Task: estimate the HISS result for the (100) face of orthorhombic La$_2$TaN$_3$O (space group Immm) (9.9 Å thick).
Answer: CBM depth below vacuum 1.50 eV